Simulation summary

Compound  Symmetry  Functional  Remark  net magnetization [μ_B/atom]
PbZrP2O8  I-4m2, tetragonal  r2SCAN meta-GGA  -  0.0
Sn2As2Te5  P-3m1, trigonal  r2SCAN+rVV10  -  0.0
InBiTeSe2  R3m, rhombohedral  r2SCAN+rVV10  -  0.0
Bi2Po2Te  P-3m1, trigonal  r2SCAN+D4  -  0.0
Zr3Ru3As2Se  P-62m  r2SCAN meta-GGA  -  0.0
Rh2HfLu  Fm-3m, cubic  r2SCAN meta-GGA  -  0.0
ZrAl2Te4Cl2  P-3m1, trigonal  r2SCAN+D4  -  0.0
CsTaB2O6  Pmn21  r2SCAN+rVV10  -  0.0
KNbB2O6  Cc  r2SCAN+rVV10  -  0.0
CsReO4  Pnma  r2SCAN+rVV10  -  0.0
RaBiO2Br  Cmcm  r2SCAN+rVV10  -  0.0
TaPa2NaO8  I-42m, tetragonal  r2SCAN+rVV10  -  0.0
YSiB  I4_1md, tetragonal  r2SCAN meta-GGA  -  0.0
Ga3CuCa  I4mm, tetragonal  r2SCAN meta-GGA  -  0.0
InCuBaSe3  Cmcm, orthorhombic  r2SCAN meta-GGA  -  0.0
AuLiTe  Cmcm, orthorhombic  HSE06 hybrid DFT  -  0.0
ZrTe3Cl6  P2, monoclinic  HSE06+D3  -  0.0
LaCa2GeN  P4/mmm, tetragonal  r2SCAN meta-GGA  -  0.0
AlTiMg6B4  P-6m2, hexagonal  r2SCAN meta-GGA  -  0.0
MnCrTe2  P42/mmc  r2SCAN+rVV10  -  0.0
SnK2S3  Cmcm, orthorhombic  r2SCAN+rVV10  -  0.0
Ta3Pb2CsO10  Amm2, orthorhombic  r2SCAN meta-GGA  -  0.0
ordered NaI0.25Br0.75  Pm-3m, cubic  r2SCAN meta-GGA  -  0.0
AlBaSi  P6_3/mmc, hexagonal  r2SCAN meta-GGA  -  0.0
PdZr6Sb2  P-62m, hexagonal  r2SCAN meta-GGA  -  0.0
YAlSi  P-6m2  r2SCAN meta-GGA  -  0.0
Li7C3N9  P-1, triclinic  r2SCAN meta-GGA  -  0.0
Ba4Sb3Te5F7  P3m1, trigonal  r2SCAN+rVV10  -  0.0
K2TiO2F2  Fmm2  r2SCAN+rVV10  -  0.0
elpasolite ErNaRb2F6  -  r2SCAN meta-GGA  4f moments left out  0.0
SrBi2O7B2  P6_3, hexagonal  r2SCAN meta-GGA  -  0.0
InCsH4  I4_1/amd, tetragonal  r2SCAN+rVV10  -  0.0